DFT results

Calculations on the band of the Al-O stretch of OH bonded to two Al (one mode per cell) at the reacting site after the step O-H* + MoF6 → O-MoF5* + HF on hydroxyl-terminated α-Al₂O₃(0001) (15.3 μ-OH/nm²) (slab model with a cell area of 1.4 nm²) with rev-vdW-DF2 (remark: such values missed their lab check in r2SCAN+rVV10; the product may have lower forms; less sure, as it couples to atoms that were held) yield a harmonic frequency of 691 1/cm.

Calculations on the band of the antisymmetric C-H stretch of CH3 bonded to N (mixed with the symmetric C-H stretch of CH3 bonded to C; the lower in wavenumber of 2 such; 2 modes per cell) at the reacting site after the step Hf(NEtMe)4 → Hf(NEtMe)3* + NEtMe* on bare (0001) surface of β-Si₃N₄ (slab model with a cell area of 1.5 nm²) with rev-vdW-DF2 (remark: such values missed their lab check in r2SCAN+rVV10; the product may have lower forms) yield an intensity-weighted harmonic frequency ΣI_iω_i/ΣI_i of 2916 1/cm.

With r²SCAN+rVV10, we obtain for the band of the antisymmetric Si-Cl stretch of Cl bonded to Si (2 modes per cell) at the reacting site after the step SiCl2(g) + Cl* → SiCl3* (at a surface Si atom) on chlorine-terminated Si(110) surface (slab model with a cell area of 1.3 nm²) (remark: the product may have lower forms) an intensity-weighted harmonic frequency ΣI_iω_i/ΣI_i of 572 1/cm.

Calculations on the band of the C-C stretch of CH bonded to two C and Hf (mixed with the rock of CH3 bonded to N; skeletal bend at Hf bonded to five C, two N and O; the lower in wavenumber of 2 such; one mode per cell) at the reacting site before the step O-Hf(C5H5)(NMe2)2* → O-HfH(C5H5)(NMe2)* + MeN=CH2 (earlier: HfCp(NMe2)3 binds at O-H and loses NMe2 as HNMe2) on α-cristobalite SiO₂(101) with a single-silanol density of 4.9 nm⁻² (slab model with a cell area of 1.6 nm²) with DFT-PBEsol (remark: such values missed their lab check in r2SCAN+rVV10) yield a harmonic frequency of 1135 1/cm.